Calculated properties

Al self-diffusion along the coincidence interface of Al(111) with N-terminated TiN(111), 13:12 supercell match, relative rotation 16.1°, with the strain (-1.7% and -1.7%) applied to TiN / RPBE (remark: the same calculation in r2SCAN missed its lab check; an idealized interface; the clean interface may be only metastable) / formation energy of the Al vacancy: 0.26 eV / formation energy of the Al self-interstitial: 1.64 eV